DFT results

Q: What does r²SCAN+rVV10 give for wurtzite Al0.67Sc0.33N with Ca on 2.08% of the cation sites and Ti on 2.08% of the cation sites (stress-free, one quasi-random Al30Sc16TiCaN48 cell, single domain)?
A: The clamped-ion piezoelectric constant e33 is -0.51 C/m², the internal-strain part of the piezoelectric constant e33 is 3.14 C/m² and the clamped-ion elastic constant C33 is 355 GPa.

Task: estimate the RPBE on r²SCAN geometries result for slip along [100] on the (001) plane of TiSi2 (Cmcm, No. 63) (interplanar spacing 1.78 Å at the slip plane, lattice parameters a < c < b) (remark: not checked against measurements).
Answer: unstable stacking fault energy (also relaxed sideways) 1305 mJ/m²

Q: What does rev-vdW-DF2 with HSE06 band edges give for a potassium interstitial (K_{i}) in α-SnO (μi = μi(pure element) for every species) (remark: an unsure finite-size correction; a lower state may be missing; not converged with the cell's size; not checked against measurements)?
A: The formation energy with Fermi level in mid gap is 2.61 eV and the most stable charge with Fermi level in mid gap is 1 e.

Task: estimate the r²SCAN-D4//ωB97X-D3(BJ) result for the gas-phase dissociative ionization e⁻ + Ir(OMe) → Ir + OCH3⁺ (rearranged) + 2 e⁻ (remark: not checked against measurements).
Answer: thermochemical threshold energy at 0 K 10.41 eV

Q: What does r²SCAN ΔSCF give for a hydrogen interstitial next to fluorine at the oxygen position (H_{i}–F_{O}) in alpha-BeO (charge 0, atom: O with 4 Be at 1.63 to 1.67 Å, 2.7 Å from the defect) (remark: such values missed their lab check)?
A: The core-level O 1s binding-energy shift (relative to the perfect crystal) is 0.19 eV, the initial-state part of the O 1s shift (relative to the perfect crystal) is 0.24 eV and the final-state (screening) part of the O 1s shift (relative to the perfect crystal) is -0.05 eV.

Q: What does HISS give for V_O + S near the interface of a-SiO2 on a-InGaZnO4 (model 2) (depth in a-InGaZnO4 = 1.3 Å, relative to interface 2) (remark: one site in one model; a metastable level in HSE06; the same calculation in HSE06 missed its lab check)?
A: The transition level above valence band of amorphous InGaZnO4 (+1/0) is 1.24 eV.

Q: What does rev-vdW-DF2 give for Ta(NH3)Br2 adsorbed on N-terminated ε-TaN(10-11) (remark: some starts fell apart, so it may be short-lived)?
A: The net Bader charge on the adsorbate is 0.35 e, the work function change on adsorption (one adsorbate per 1.12 nm²) is -0.88 eV and the highest harmonic wavenumber of the adsorbate is 3447 cm-1.

Q: What does r²SCAN give for an In atom (bonded to 5 O; 3.92 Å from the defect) at an O vacancy holding one H (charge +1; as H on metal; the missing O was bonded to 1 In and 3 Ga; nearest metals Ga at 1.8 Å, In at 2.0 Å, Ga at 2.5 Å, Ga at 2.7 Å and Ga at 3.0 Å) in indium gallium oxide (amorphous, 1 In per 1 Ga) (remark: not checked against measurements; a learned potential made the glass; without the cell's charged background, about 0.2 eV higher per unit of positive charge; with the core hole its sign may differ)?
A: The initial-state In 1s binding-energy shift (relative to its element's mean in the defect-free film) is -0.17 eV and the initial-state In 1s binding-energy shift (relative to the same atom without the defect) is 0.03 eV.

Task: estimate the PBEsol result for wurtzite-structure AlN containing 8.33 at.% zinc and 8.33 at.% hafnium relative to total cations (single-domain (0001) epitaxial film, +3% biaxial strain, alloy modeled by one Al40Zn4Hf4N48 SQS) (remark: not checked against measurements).
Answer: elastic constant C11 299 GPa, elastic constant C12 107 GPa, elastic constant C13 112 GPa, elastic constant C33 212 GPa and elastic constant C44 110 GPa

Q: What does r²SCAN+rVV10 give for the reaction Mo(CO)5* + H2 → Mo(CO)4(H2)* + CO on hydroxylated monoclinic ZrO2(-111), with 4.5 bridging OH per nm², carrying the product of Mo(CO)6 → Mo(CO)5* + CO (slab cell with a surface area of 1.33 nm²)?
A: The length of the new Mo-H bond in the product is 2.03 Å.

Q: What does RPBE//rev-vdW-DF2 give for EtCp adsorbed on Al/Ir-terminated IrAl(110) (remark: the same calculation in rev-vdW-DF2 missed its lab check)?
A: The formation energy (against CH4(g) and H2(g)) is 7.92 eV.

Q: What does scalar-relativistic PBE0 give for an isolated pair of neutral F and Hf atoms (lowest electronic state found, relative to the separate atoms) (remark: not checked against measurements; lacks spin-orbit coupling, which matters here)?
A: The interaction energy (0.8 Å apart) is 159.7 eV, the interaction energy (0.9 Å apart) is 92.69 eV, the interaction energy (1 Å apart) is 54.24 eV, the interaction energy (1.1 Å apart) is 30.61 eV, the interaction energy (1.2 Å apart) is 15.72 eV and the interaction energy (1.3 Å apart) is 6.241 eV.